- bare (10-10) face of AlN, surface N atom (bonded to 3 Al, and to W of the adsorbate; 0.1 Å above the adsorbate-free surface's top heavy atom) beside intact adsorbed WF6, adsorbed at a surface density of 1.08 × 10¹⁴ per cm²: r²SCAN+rVV10 (remark: partly dissociated, with a bond stretched by over 18%; at best metastable, as a reacted form is lower) min. N-Al bond distance 2.00 Å, N-Al bond length (max) 2.07 Å, substrate–adsorbate bond distance d(N–W) 1.86 Å